compound & symmetry & system & functional & remark & result \\
\hline
SrO & #136 & - & DFT-PBEsol & - & min. optical phonon freq. at Γ (imag. as negative) 46.30 cm-1 \\
CuYTe2 & #160 & at the lattice parameters of CuInTe2 & DFT-HSE06 & without LO-TO splitting & maximum zone-center phonon frequency (no LO-TO splitting) 238 cm-1 \\
RbKSb2S4 & #5 & +1.6% (001) biaxial strain, out-of-plane dimension fixed & DFT-r2SCAN & - & energy relative to the unstrained structure 1.664 meV per atom; mean biaxial stress (tension positive) 0.509 GPa \\
CaSiSeO6 & #149 & - & HISS+SOC & - & min. optical phonon freq. at Γ (imag. as negative) 198.6 cm-1 \\
CaMg2Ag2 & I4/mmm & - & PET-MAD-S 1.6 (machine-learned potential) & - & polycrystalline shear modulus in the Voigt-Reuss-Hill approximation 14.46 GPa; VRH-averaged elastic modulus E 39.33 GPa; elastic modulus C11 51.23 GPa; elastic modulus C12 44.21 GPa; elastic modulus C13 39.25 GPa; elastic modulus C33 80.69 GPa \\
BaPtAl2 & #166 & - & DFT-r2SCAN & - & bulk resistivity at room temperature 42.5 μΩ cm \\
Hg3Zn2Te5 & #119 & - & PBE0 & - & theoretical lowest direct band-gap energy E_dir 1.222 eV \\
NbMoSi2 & #44 & - & DFT-r2SCAN & - & mean atomic volume 16.0 Å^3/atom \\
IrO2 & P42/mnm & -2% uniaxial strain along [110] & DFT (LDA) & - & density of states within about 0.2 eV of the Fermi energy 0.458 states/eV per atom; energy relative to the unstrained structure 7.007 meV per atom; uniaxial stress σ (positive in tension) -10.65 GPa \\
beta-cristobalite SiO2 & #122 & (001) biaxial strain, ε = -0.8% & MACE-MPA-0 (machine-learned potential) & - & energy relative to the unstrained structure 0.279 meV per atom; mean biaxial stress (tension positive) -0.355 GPa \\
Ga5NAs4 & I-4m2 & - & r²SCAN+D4+SOC & - & orientationally averaged effective hole mass (harmonic average) 0.085 mₑ \\
NiSn2 & #225 & - & rSCAN & doubtful & density of states within about 0.2 eV of the Fermi energy 0.373 states/eV per atom; mean carrier speed at the Fermi energy 8.623 10⁵ m/s \\
BeCdO2 & #122 & under 12 GPa & DFT-r2SCAN & - & mean atomic volume 9.6 Å^3/atom \\
Ba2AuP & Fm-3m & - & r²SCAN+D3(BJ) & - & orientationally averaged effective hole mass (harmonic average) 0.257 mₑ \\
Cd2HgZnTe4 & Pmm2 & - & PET-OMAD-S (machine-learned potential) & - & min. optical phonon freq. at Γ (imag. as negative) 22.98 cm-1 \\
Cu2CdSnS2Se2 & #5 & (001) biaxial strain, ε = +0.75% & r²SCAN+rVV10 & - & mean atomic volume 22.6 Å^3/atom \\